aqueous cleavage of the Si-O bond of Si(OH)3-OGe(OH)3 (a cluster model of SiGe's oxide) by HF2⁻ with NH4⁺, associative mechanism, 3 additional explicit waters, preformed etchant complex at 1 mol/L by ωB97M-V/SMD//B3LYP-D4 (remark: this method missed its lab check) -> Gibbs free energy of the reactant complex relative to the separated reactants at 25 °C -0.7 kJ mol⁻¹, Gibbs energy of activation Δ‡G for TS1 measured from the isolated reactants (formation of the Si-F bond, 25 °C) 42.4 kJ mol⁻¹, Gibbs free energy at 25 °C of adduct intermediate Int1 referenced to the infinitely separated reactants 23.0 kJ mol⁻¹, Gibbs free energy change from the separated reactants to the second intermediate, an adduct, at 25 °C 32.1 kJ mol⁻¹, ΔG(separated reactants → product complex) at 25 °C -0.2 kJ mol⁻¹